Simulation summary

[r²SCAN+rVV10] hexagonal Ac1 F1 Te1 (space group P-6m2): V_zz at the Ac nucleus = 20.5 ×10²¹ V/m², EFG asymmetry (Ac) = 0.00, V_zz at the Te nucleus = 7.94 ×10²¹ V/m², EFG asymmetry (Te) = 0.00, V_zz at the F nucleus = -4.55 ×10²¹ V/m², EFG asymmetry (F) = 0.00
[DFT (r2SCAN)] SiO2 (space group C2221): V_zz at the Si nucleus = 0.34 ×10²¹ V/m², EFG asymmetry (Si) = 0.38